Calculated properties

When the cleavage of the Si–N bond in the oxynitride cluster model Si(OSiH3)(NH2)2–NHSiH3 of silicon oxynitride by F⁻ and NH4⁺ in water (3 further explicit waters, etchant at 1 mol/L, its parts already together, associative path) is calculated with PBE0-D3(BJ)/SMD//B3LYP-D4 (remark: this method missed its lab check; probably overstates the barrier, as another protonated group would leave first; ωB97M-V's Si-N barriers are far below those from measured etch rates), the Gibbs energy barrier at 25 °C (largest rise from the reactants or any minimum reached first, even off the path) is 49.4 kJ/mol and the log10 of the Eyring rate per bond in s⁻¹ (25 °C, 1 mol/L of preassociated etchant) is 4.1. We ran HSE06 on r²SCAN geometries on an O atom (bonded to 4 In at 2.10 to 2.62 Å) in amorphous 4:1:1 indium-gallium-zinc oxide (defect-free, quenched sample 6) (remark: such values missed their lab check; a learned potential made the glass) and found that its quadrupole coupling C_Q of ¹⁷O is 1.92 MHz. When an O vacancy with added 2 H (charge +4; 0.7 Å into the amorphous HfO2 from the interface; nearest its centre are O at 0.4 Å, H at 0.7 Å and Zn at 2.0 Å) in a stack of amorphous HfO2 film on amorphous In3GaZn2O8 is calculated with PBEsol on HSE06 geometries (remark: atoms' shifts narrowly missed their lab check; one small model of the interface; includes a wider rearrangement of the stack; the passivant doesn't stay bonded at the defect), the initial-state O 1s binding-energy shift caused by the defect (one atom 5.2 Å from the defect's centre) is 0.58 eV. We ran r²SCAN on r²SCAN+rVV10 geometries on a C atom (bonded to 3 H and N; one of 4 alike) of intact adsorbed Hf(NEtMe)4 on W(110) (clean surface) (coverage 0.67 per nm²) and found that its Bader charge of C (ground state) is 0.28 e, its Bader charge of C (with the core hole, counting its charge) is -0.81 e, its adsorbate's gain of Bader electrons with the core hole (which overstates the charge transfer) is 0.55 and its range of the initial-state C 1s shifts over the like atoms (highest less lowest) is 0.20 eV.